DFT results

- rhombohedral K2TlAsBr6 (R3): HSE theoretical smallest direct gap 2.341 eV
- trigonal NaK2I3 (P-3m1): DSH theoretical smallest direct gap 6.397 eV
- trigonal ScAgSe2 (P3m1), constrained to the ScAgS2 lattice: B3PW91 theoretical smallest direct gap 2.663 eV
- orthorhombic Al2AsSb (Pmn21): SCAN theoretical smallest direct gap 1.114 eV
- monoclinic LiSnBr3 (P21/m), +2.25% shear deformation between [100] and [010]: GGA-PBEsol theoretical smallest direct gap 2.624 eV
- rhombohedral Pb2Ge2S3Se (R-3m), constrained to the Pb2Sn2S3Se lattice: HSE theoretical smallest direct gap 0.866 eV
- Zn2GaAl3O8 (R-3m), +1.2% biaxial strain in the (0001) plane: HSE theoretical smallest direct gap 5.384 eV
- cubic PbTiF6 (Fm-3m), [001] axis strained uniaxially by +3%: HSE theoretical smallest direct gap 5.580 eV
- rhombohedral Na2SrPbI6 (R3): DSH theoretical smallest direct gap 5.236 eV
- orthorhombic Mg2ZnCdPt2O8 (Imm2), [010] axis strained uniaxially by -1%: DD-RSH-CAM theoretical smallest direct gap 3.998 eV
- monoclinic Sb4TeSe5 (Cm): LDA theoretical smallest direct gap 0.449 eV
- Ag2Ga2SeSTe2 (C2), +0.5% biaxial strain in the (001) plane: GW (G0W0 from r²SCAN) theoretical smallest direct gap 1.439 eV